Calculated properties

C_Si near the SiO2/4H-SiC polar-face interfaces (model 3), 0.8 Å into the 4H-SiC from interface 1, the Si face, (0001), of 4H-SiC against SiO2, at a site bonded to 3 C + 1 O by HSE06 (remark: one site in one model; a metastable level; its rebonding leaves an atom further out short of a bond; this method missed its lab check; includes rebonding) -> vertical +2-to-+1 level measured from the valence band maximum of 4H-SiC 1.58 eV, E_relax after vertical transition (+2 → +1) 1.27 eV, configuration-coordinate difference ΔQ between the +2 and +1 charge states 11.7 amu^½ Å